Calculated properties

When ZnGeC [P1] is calculated with r2SCAN, the energy of formation is 0.06 eV/atom.